First-principles data

magnesium tantalate (MgTa$_{2}$O$_{6}$) (P4$_{2}$/mnm, #136), (1 1 0) slab by band alignment (HSE06, as a correction to r2SCAN) → barrier for electrons from InP by HSE06 0.04 eV, barrier for holes from InP by HSE06 3.07 eV, limiting barrier from InP by HSE06 at the most stable face 0.04 eV
Pb$_{2}$WO$_{5}$ (C2/m, #12), (2 0 $\bar{1}$) slab, against: InP by band alignment (HSE06, as a correction to r2SCAN+U) → barrier for electrons from InP by HSE06 1.31 eV, barrier for holes from InP by HSE06 1.33 eV, limiting barrier from InP by HSE06 1.31 eV
BaLa7Mg5Nb3O24 (P1), (210) surface by band alignment (HSE06, as a correction to r2SCAN) → barrier for electrons from InP by HSE06 2.16 eV, barrier for holes from InP by HSE06 1.33 eV, limiting barrier from InP by HSE06 at the most stable face 1.33 eV
orthorhombic LaScO3 (Pnma), (010) surface, against: InP by band alignment (HSE06, as a correction to r2SCAN+rVV10) → barrier for electrons from InP by HSE06 4.78 eV, barrier for holes from InP by HSE06 -0.34 eV, limiting barrier from InP by HSE06 -0.34 eV
LaYO3 (Ibca), (111) surface by band alignment (HSE06, as a correction to r2SCAN) → barrier for electrons from InP by HSE06 3.24 eV, barrier for holes from InP by HSE06 0.65 eV, limiting barrier from InP by HSE06 at the most stable face 0.65 eV
silver bismuth tungstate (AgBiW$_{2}$O$_{8}$) (C2/m, #12), (1 1 0) slab by band alignment (HSE06, as a correction to r2SCAN) (remark: about 1.0 eV more on a face of like energy) → barrier for electrons from InP by HSE06 0.81 eV
Gd$_{3}$GaO$_{6}$ (Cmc2$_{1}$, #36), (1 1 0) slab by band alignment (HSE06, as a correction to r2SCAN) → barrier for electrons from InP by HSE06 3.39 eV, barrier for holes from InP by HSE06 0.54 eV, limiting barrier from InP by HSE06 at the most stable face 0.54 eV
BaZn2Si2O7 (Cmcm), (110) surface by band alignment (HSE06, as a correction to r2SCAN) (remark: about 1.3 eV more on a face of like energy) → barrier for electrons from InP by HSE06 1.54 eV
Al2Te4O11 (P21/c), (10-2) surface, atoms: as cut, against: InP by band alignment (HSE06, as a correction to r2SCAN) → barrier for electrons from InP by HSE06 1.03 eV, barrier for holes from InP by HSE06 1.68 eV, limiting barrier from InP by HSE06 1.03 eV